Simulation summary

Formula	Case	Functional	Remark	Harm. freq. [1/cm]
amorphous SiO2 with a surface OH density of 4.1 nm⁻²	band of the Si-O stretch of OH bonded to Hf and Si (one mode per cell) at the reacting site after the step O-H* + HfCl4 → O-HfCl3* + HCl, 1.5 nm² cell	PBEsol	such values missed their lab check in r2SCAN+rVV10; one small patch, and a learned potential made the glass; the product may have lower forms	821